First-principles data

Na6MgS4 [P63mc], interstitial Na by HSE06 => trap level Et − Ev (1+/0) 3.49 eV, trap depth Ec − Et (1+/0) 0.07 eV
La3CuSiS7 [P63], Cu on Si's site by r2SCAN with HSE06 band edges (remark: further charges may be stable) => trap level Et − Ev (2-/3-) 1.67 eV, trap depth Ec − Et (2-/3-) 1.00 eV
AlInMgTe4 [#82], indium monovacancy by HSE06 (remark: further charges may be stable) => trap level Et − Ev (1+/0) 1.04 eV, trap depth Ec − Et (1+/0) 1.14 eV, trap level Et − Ev (0/1-) 1.09 eV, trap depth Ec − Et (0/1-) 1.10 eV, trap level Et − Ev (1-/2-) 1.60 eV, trap depth Ec − Et (1-/2-) 0.58 eV
zinc-blende InP, phosphorus monovacancy paired with a tin dopant on an indium site by r²SCAN (remark: at or just beyond a band edge in HSE06) => trap level Et − Ev (0/1-) 1.07 eV
ZnErCsSe3 [#63], antisite zinc on the erbium sublattice by r2SCAN+rVV10 with HSE06 band edges (remark: 4f levels left out) => trap level Et − Ev (0/1-) 0.84 eV, trap depth Ec − Et (0/1-) 2.21 eV
GaCsSe3 [#14], nitrogen dopant on a selenium site, site 4e at 0.05 0.68 0.86 by HSE06 => trap level Et − Ev (0/1-) 1.69 eV, trap depth Ec − Et (0/1-) 1.04 eV
wurtzite GaN [#186], calcium dopant on a gallium site paired with a carbon dopant on a nitrogen site by r²SCAN => trap level Et − Ev (2+/1-) 0.22 eV, trap level Et − Ev (1-/2-) 2.23 eV
monoclinic ZrO2 [#14], titanium dopant on a zirconium site paired with a carbon dopant on an oxygen site by HSE06 (remark: some electrons of C_O–Ti_Zr(-3) may be the host's own) => trap level Et − Ev (2-/3-) 4.76 eV, trap depth Ec − Et (2-/3-) 0.45 eV
SnZn2Se4 [#82], lithium dopant on a zinc site, site 2a at 0 0 0 by DD-RSH-CAM => trap level Et − Ev (0/1-) 0.07 eV, trap depth Ec − Et (0/1-) 2.07 eV
SnMgCu2Te4 [#82], antisite magnesium on the tin sublattice by r2SCAN+rVV10 with HSE06 band edges (remark: further charges may be stable) => trap level Et − Ev (1-/2-) 0.19 eV, trap depth Ec − Et (1-/2-) 0.52 eV
CdMg5S6 [#12], sulfur monovacancy, site 8j at 0.24 0.17 0.25 by r2SCAN with HSE06 band edges (remark: further charges may be stable) => trap level Et − Ev (2+/0) 1.80 eV, trap depth Ec − Et (2+/0) 1.27 eV
orthorhombic Bi2Se3 [#62], selenium monovacancy, site 4c at 0.22 0.25 0.3 by HSE06 (remark: further charges may be stable) => trap level Et − Ev (2+/0) 1.27 eV, trap depth Ec − Et (2+/0) 0.26 eV
Ac3Si2S8I [#15], hydrogen interstitial by r2SCAN+rVV10 with HSE06 band edges => trap level Et − Ev (1+/1-) 2.45 eV, trap depth Ec − Et (1+/1-) 1.56 eV
Rb6InP3S14 [C2/c], In vacancy by r2SCAN+rVV10 with HSE06 band edges => trap level Et − Ev (0/1-) 1.40 eV, trap depth Ec − Et (0/1-) 1.66 eV
HfO2 [Pca21], Zr on Hf's site next to a vacancy of O by PBE0 => trap level Et − Ev (2+/1+) 4.07 eV, trap level Et − Ev (1+/0) 4.22 eV, trap level Et − Ev (0/1-) 5.61 eV, trap level Et − Ev (1-/2-) 5.83 eV
Sr3BaF8 [#221], interstitial strontium by HSE06 (remark: further charges may be stable) => trap level Et − Ev (2+/0) 7.90 eV, trap depth Ec − Et (2+/0) 0.73 eV
AgInW2O8 [P2/c], interstitial O by HSE06 => trap level Et − Ev (2+/1+) 0.14 eV, trap depth Ec − Et (2+/1+) 3.38 eV, trap level Et − Ev (1+/0) 0.30 eV, trap depth Ec − Et (1+/0) 3.22 eV, trap level Et − Ev (0/2-) 2.17 eV, trap depth Ec − Et (0/2-) 1.35 eV
In2O5P [#2], indium monovacancy, site 2i at 0.07 0.29 0.01 by r2SCAN with HSE06 band edges (remark: further charges may be stable) => trap level Et − Ev (0/1-) 1.39 eV, trap depth Ec − Et (0/1-) 1.96 eV, trap level Et − Ev (1-/2-) 2.31 eV, trap depth Ec − Et (1-/2-) 1.04 eV, trap level Et − Ev (2-/3-) 2.53 eV, trap depth Ec − Et (2-/3-) 0.81 eV
β-Si3N4 [P63/m], Ce on Si's site by HSE06 => trap level Et − Ev (1+/0) 0.15 eV, trap depth Ec − Et (1+/0) 5.62 eV, trap level Et − Ev (0/1-) 3.05 eV, trap depth Ec − Et (0/1-) 2.72 eV
NbCuS3 [#62], interstitial copper by r2SCAN with HSE06 band edges => trap level Et − Ev (1+/0) 0.96 eV, trap depth Ec − Et (1+/0) 0.06 eV
Cd2HgSe3 [#9], interstitial cadmium by r2SCAN+rVV10 with HSE06 band edges (remark: further charges may be stable) => trap level Et − Ev (2+/1+) 0.91 eV, trap depth Ec − Et (2+/1+) 0.02 eV, trap level Et − Ev (1+/0) 0.93 eV, trap depth Ec − Et (1+/0) 0.01 eV
wurtzite InAs [#186], magnesium dopant on an indium site by HSE06 => trap level Et − Ev (0/1-) 0.04 eV, trap depth Ec − Et (0/1-) 0.43 eV
4H-SiC [P63mc], S on C's site next to interstitial C by HSE06 (remark: S_C–C_i(+2) is lower with its parts further apart) => trap level Et − Ev (2+/1+) 0.76 eV, trap depth Ec − Et (2+/1+) 2.38 eV
wolframite-type ScTaO4 [P2/c], interstitial O by r2SCAN with HSE06 band edges => trap level Et − Ev (0/2-) 2.58 eV, trap depth Ec − Et (0/2-) 3.23 eV
BiSbTe3 [#160], interstitial antimony by HSE06 (remark: further charges may be stable) => trap level Et − Ev (3+/1-) 0.62 eV, trap depth Ec − Et (3+/1-) 0.02 eV
Zn4P6N12S [#217], antisite sulfur on the nitrogen sublattice by HSE06 => trap level Et − Ev (1+/1-) 4.16 eV, trap depth Ec − Et (1+/1-) 1.67 eV
Zn2CdMgTe4 [#121], cobalt dopant on a magnesium site by HSE06 => trap level Et − Ev (0/1-) 1.80 eV, trap depth Ec − Et (0/1-) 0.44 eV
Al4CdAs4Se [#160], carbon dopant on an arsenic site, site 3a at 0 0 0.85 by HSE06 => trap level Et − Ev (0/1-) 0.09 eV, trap depth Ec − Et (0/1-) 2.15 eV
SrMg2Bi2 [P-3m1], Li on Mg's site by r2SCAN+rVV10 with HSE06 band edges => trap level Et − Ev (0/1-) 0.02 eV, trap depth Ec − Et (0/1-) 1.10 eV
MoW2Se6 [#187], niobium dopant on a tungsten site by r2SCAN+rVV10 with HSE06 band edges => trap level Et − Ev (0/1-) 0.11 eV, trap depth Ec − Et (0/1-) 1.42 eV
CdHg3S4 [#31], fluorine dopant on a sulfur site, site 2a at 0 0.83 0.13 by HSE06 => trap level Et − Ev (1+/0) 0.89 eV, trap depth Ec − Et (1+/0) 0.00 eV
PdN2O6 [#14], oxygen monovacancy, site 4e at 0.33 0.19 0.96 by r2SCAN+rVV10 with HSE06 band edges => trap level Et − Ev (0/1-) 2.87 eV, trap depth Ec − Et (0/1-) 0.67 eV